We ran rev-vdW-DF2 on atomic Cl adsorbed on Co/Si-terminated CoSi(100) precovered with 2.6 acac per nm² (1.56 nm² cell, acac: acetylacetonate) (remark: this method missed its lab check on clean surfaces; the clean surface's cell may differ in width) and found that its coverage-induced change in adsorption energy from the clean surface (positive if weaker) is 0.13 eV.
When Ru(Me-amd)2(CO)2 adsorbed on Ru(10-15) precovered with 5.9 O per nm² (1.69 nm² cell, Me-amd: N,N'-dimethylacetamidinate) is calculated with rev-vdW-DF2 (remark: this method missed its lab check on clean surfaces; the layer rearranges into a higher form than its reference, and a lower one may exist; an adsorbed state may be short-lived; the search may have missed a lower arrangement of the layer; it binds differently on the clean surface), the coverage-induced change in adsorption energy from the clean surface (positive if weaker) is 1.79 eV.
We ran rev-vdW-DF2 on IrCl(CO)$_3$ on B-precovered Ir(111) (21.3 B/nm²) (A = 1.03 nm²) (remark: this method missed its lab check on clean surfaces; the surface itself rearranges; an adsorbed state may be short-lived; it may split as it lands; the search may have missed a lower arrangement of the layer) and found that its coverage-induced change in adsorption energy from the clean surface (positive if weaker) is 0.87 eV.
We ran rev-vdW-DF2 on Cu(P(CH3)3)(acac) adsorbed on Al-terminated θ-CuAl2(001) precovered with 15.9 Al per nm² (1.83 nm² cell, acac: acetylacetonate) (remark: this method missed its lab check on clean surfaces; an adsorbed state may be short-lived; a bond is so stretched that an adsorbate may be little more than its pieces; the clean surface was searched harder than the layer; it binds differently on the clean surface) and found that its coverage-induced change in adsorption energy from the clean surface (positive if weaker) is 0.92 eV.
When Mo(CH$_2$CHCHCH$_2$)$_3$* on NH-precovered Mo(110), 9.1 NH nm⁻² (A = 1.75 nm²) is calculated with rev-vdW-DF2 (remark: this method missed its lab check on clean surfaces; an adsorbed state may be short-lived; the layer has a lower arrangement that the search missed; the clean surface was searched harder than the layer; it binds differently on the clean surface), the coverage-induced change in adsorption energy from the clean surface (positive if weaker) is 5.19 eV.
When adsorbed SiH$_3$SiHSiH$_3$ on Si-terminated CoSi$_2$(111) carrying 9.0 pre-adsorbed Cl per nm² (A = 1.12 nm²) is calculated with r2SCAN+rVV10//rev-vdW-DF2 (remark: the same calculation in rev-vdW-DF2 missed its lab check on clean surfaces; the layer rearranges into a higher form than its reference, and a lower one may exist; a bond is so stretched that an adsorbate may be little more than its pieces; an adsorbed state may be short-lived; may include a further rebuilding of the surface; the clean surface was searched harder than the layer), the coverage-induced change in adsorption energy from the clean surface (positive if weaker) is 2.71 eV.
When CH2CH2OH adsorbed on Rh(111) precovered with 1.9 (MeCp) per nm² (1.57 nm² cell) is calculated with r2SCAN+rVV10//rev-vdW-DF2 (remark: the same calculation in rev-vdW-DF2 missed its lab check on clean surfaces; the slab's lower magnetic state isn't used; the clean surface's cell may differ in width), the coverage-induced change in adsorption energy from the clean surface (positive if weaker) is 0.18 eV.
We ran optB88-vdW//rev-vdW-DF2 on SiHCl$_2$ on tetragonal WSi$_2$(112), Si-terminated, precovered with N(CH$_3$)$_2$ (4.0 nm⁻²) (A = 1.24 nm²) (remark: the same calculation in rev-vdW-DF2 missed its lab check on clean surfaces; an adsorbed state may be short-lived) and found that its coverage-induced change in adsorption energy from the clean surface (positive if weaker) is 0.56 eV.
When adsorbed SiH$_3$SiHSiH$_3$ on Si-terminated Mo$_3$Si(110) carrying 7.4 pre-adsorbed Br per nm² (A = 1.35 nm²) is calculated with rev-vdW-DF2 (remark: this method missed its lab check on clean surfaces; the layer rearranges into a higher form than its reference, and a lower one may exist; an adsorbate has partly split), the coverage-induced change in adsorption energy from the clean surface (positive if weaker) is 2.67 eV.
When SiH$_3$CH$_3$ adsorbed on silicon-terminated RhSi(011) with the MnP structure (lattice axes b < a < c) and a precoverage of 12.6 Si per nm² (A = 1.58 nm²) is calculated with rev-vdW-DF2 (remark: this method missed its lab check on clean surfaces; the search may have missed a lower arrangement of the layer; it binds differently on the clean surface), the coverage-induced change in adsorption energy from the clean surface (positive if weaker) is 0.15 eV.